Calculated properties

crystal, symmetry, method, result
SnGe3Si2N8, Pm, HSE06@PBE, calculated minimum direct energy gap 3.882 eV
Pb5CdTe6, C2/m, GFN1-xTB (tight binding), compression modulus 76 GPa